At the rev-vdW-DF2 level, the reaction AlF* + H* → Al* + HF* on Al-terminated D023-ZrAl3(110) (remark: this method missed its lab check; a lower path, on which other bonds change too, may exist) shows an ETS − EIS, with the reactants adsorbed separately as the initial state of 2.07 eV.
At the r2SCAN+rVV10//rev-vdW-DF2 level, the reaction ScCp2Cl* + H* → ScCp2* + HCl* on Al/Sc-terminated Al3Sc(111) precovered with 10.3 H per nm² (in-plane cell area 2.03 nm²) (remark: the same calculation in rev-vdW-DF2 missed its lab check on clean surfaces' barriers; the saddle has no imaginary mode on a rigid slab) shows an ETS − EIS, with the reactants adsorbed separately as the initial state of 2.05 eV.
According to r2SCAN+rVV10//rev-vdW-DF2, the reaction Ru(acac)2(CO)2* + H* → Ru(acac)(CO)2* + Hacac* on Ru(10-11) (Hacac: acetylacetone (enol), acac: acetylacetonate) (remark: the same calculation in rev-vdW-DF2 missed its lab check; the path may rise further; the barrier may be far too high, as the path may not begin at the reactant's lowest pose; only an estimate, as no saddle converged) has an ETS − EIS, with the reactants adsorbed separately as the initial state of 1.97 eV.
At the r2SCAN+rVV10//rev-vdW-DF2 level, the elementary step *Al(CH₃)₂ + *CoCl₂ → *Al(CH₃)₂Cl + *CoCl on the Co(0001) surface (remark: the same calculation in rev-vdW-DF2 missed its lab check; the path may rise further; only an estimate, as no saddle converged; a reactant or product has no intact minimum; further bonds break past the saddle) shows an ETS − EIS, with the reactants adsorbed separately as the initial state of 0.32 eV.
At the optB88-vdW//rev-vdW-DF2 level, the reaction Ir(CH₂CHCH₂)(CO)₃* + H* → Ir(CO)₃* + CH₃CHCH₂* on the Ir(100) surface (remark: the same calculation in rev-vdW-DF2 missed its lab check; only an estimate, as no saddle converged) shows an ETS − EIS, with the reactants adsorbed separately as the initial state of 0.84 eV.
At the optB88-vdW//rev-vdW-DF2 level, the reaction cyclo[CCCH2CHCCHCH2CH]* + O* → cyclo[CCCHCH2CHCCHCH]* + OH* on Pt(111) (remark: the same calculation in rev-vdW-DF2 missed its lab check) shows an ETS − EIS, with the reactants adsorbed separately as the initial state of 1.55 eV.
At the r2SCAN+rVV10//rev-vdW-DF2 level, the reaction MoCl₅* + SiI₃* → MoCl₄* + SiClI₃* on tetragonal MoSi₂(110) with a mixed Mo/Si termination (remark: the same calculation in rev-vdW-DF2 missed its lab check) shows an ETS − EIS, with the reactants adsorbed separately as the initial state of 1.10 eV.
At the r2SCAN+rVV10//rev-vdW-DF2 level, the reaction Rh(acac)(cod)* + O* → Rh(acac)* + cyclo[CH(O)CH2CH2CHCHCH2CH2CH]* on Rh(111) precovered with 5.1 O per nm² (1.57 nm² cell, acac: acetylacetonate, cod: 1,5-cyclooctadiene) (remark: the same calculation in rev-vdW-DF2 missed its lab check on clean surfaces' barriers; the barrier may be far too high, as the path may not begin at the reactant's lowest pose; the path may rise further; only an estimate, as no saddle converged; the slab's lower magnetic state isn't used) shows an ETS − EIS, with the reactants adsorbed separately as the initial state of 3.25 eV.